According to BEEF-vdW, NiYSiN (No. 129) has a mean density of states in a window of roughly ±0.2 eV centred on E_F of 0.391 states/eV per atom.